With PET-OMat-S (machine-learned potential), we obtain for the strontium tungsten sulfide SrWS4 in I41/a a lowest ω_opt(Γ) (< 0 if imaginary) of 37.94 1/cm.

With DFT (PBEsol), we obtain for BeZn7S5Se3 in P3m1 an elastic constant C13 of 43.46 GPa, an elastic constant C33 of 143.2 GPa, an elastic constant C44 of 29.25 GPa, a Voigt-Reuss-Hill Poisson ratio ν_VRH of 0.302, a longitudinal sound speed in the polycrystalline material of 5.138 km s⁻¹ and a polycrystalline transverse sound velocity of 2.738 km s⁻¹.

Calculations on FrBe2BO3F2 in R32 (-1% biaxial strain in the (0001) plane) with r2SCAN meta-GGA yield an εs of 5.0.

Calculations on MgSeO4 in I-4 with r2SCAN meta-GGA yield a unit cell dimension a of 5.367 Å, a c-axis lattice parameter of 7.710 Å, a mass density of 2.501 g cm⁻³, an average nearest-neighbour interatomic distance of 1.688 Å, a shortest center-to-vertex distance in the O coordination polyhedron of 1.637 Å and a maximum distance from O to its first-shell neighbors of 1.637 Å.

Calculations on HfTiSe2Te2 in Pm (+0.5% biaxial strain in the (100) plane) with PBEsol+DMFT yield a largest lasting magnetic moment of any d shell in the paramagnetic regime of 0.118 μ_B, a maximum equal-time d-shell moment of 1.497 μ_B and a quasiparticle mass enhancement 1/Z of 1.125.

With HSEsol+SOC, we obtain for LiThNS in R-3m a calculated Eg of 2.69 eV.

With DFT (PBEsol), we obtain for Pd7Cd in Fm-3m (+1.2% uniaxial strain along [110]) an atomic volume of 15.0 Å3/atom.

Calculations on Ti3TaCN3 in P4/mmm with DFT (PBEsol) yield a DOS near EF (about ±0.2 eV) of 0.378 states/eV per atom, a GH of 210.1 GPa, a Young's modulus E in the Hill approximation of 514.5 GPa, an elastic constant C11 of 700.5 GPa, an elastic constant C12 of 118.0 GPa and an elastic constant C13 of 118.2 GPa.

With DD-RSH-CAM, we obtain for Y2CN2O2 in P-3m1 a calculated Eg of 6.18 eV.

Calculations on LaNiCuGa in R3m with MACE-MPA-0 (machine-learned potential) yield a formation enthalpy of -0.43 eV/atom.

With optPBE-vdW, we obtain for the Au-Cu-In compound AuCu5In2 in I4/mmm an atomic volume of 15.5 Å3/atom.

With r2SCAN meta-GGA, we obtain for the Ag-Cu-Al compound Ag2Cu3Al2 in C2/m a unit cell dimension a of 9.245 Å, a b-axis length of 2.965 Å, a c-axis lattice parameter of 7.141 Å, a mass density of 7.823 g cm⁻³, an average nearest-neighbour interatomic distance of 2.546 Å and a β (conventional cell) of 93.29 °.